Simulation summary

| Formula | System | Theory | Remark | Result |
|---|---|---|---|---|
| Y at the Σ5 (001) twist grain boundary in bcc Mo | one solute atom per 0.99 nm² | RPBE | only its sign in r2SCAN was checked against measurements | Rice-Wang embrittlement energy per solute atom, signed negative for embrittlers and positive for cohesion enhancers, solute at its lowest-energy site on either fracture surface -2.18 eV |
| hafnium impurity at the (11-21)[1-100] symmetric tilt boundary in hexagonal close-packed ruthenium | one solute atom per 0.84 nm² | RPBE | only its sign in r2SCAN was checked against measurements | solute-induced change in the work of separation per solute atom in the Rice-Wang model, solute staying where cleavage leaves it (negative = embrittling) -0.58 eV |
| Ag substituting for Rh at the Σ3 (111)[1-10] symmetric tilt grain boundary in CsCl-type RhAl | one solute atom per 0.61 nm² | RPBE | not checked against measurements; the fracture surfaces are metastable | Rice-Wang embrittlement energy per solute atom, signed negative for embrittlers and positive for cohesion enhancers, solute at its lowest-energy site on either fracture surface -1.46 eV |
| La at the coincidence interface of Cu(111) with N-terminated TiN(111) | one solute atom per 0.66 nm², matched at 4:3 surface cells, rotated by 30°, TiN strained by -2.4% and -2.4% | DFT (PBEsol) | the same calculation in r2SCAN missed its lab check; an idealized interface, with no sites tried inside the TiN; may depend strongly on the coverage; the two sides sheared, so it depends on the coverage | Rice-Wang change in cleavage work per impurity atom (negative when embrittling), impurity left on the TiN side of the cleaved interface -5.48 eV |
| germanium substituting for aluminum at the Σ5 (310)[001] symmetric tilt grain boundary in θ-CuAl2 | one solute atom per 0.91 nm² | DFT (PBEsol) | not checked against measurements | Rice-Wang embrittlement energy per solute atom, signed negative for embrittlers and positive for cohesion enhancers, solute at its lowest-energy site on either fracture surface -0.39 eV |
| rhenium at the Σ5 (210)[001] symmetric tilt grain boundary in fcc copper | one solute atom per 0.86 nm² | DFT (PBEsol) | only its sign in r2SCAN was checked against measurements | solute-induced change in the work of separation per solute atom in the Rice-Wang model, solute staying where cleavage leaves it (negative = embrittling) 1.79 eV |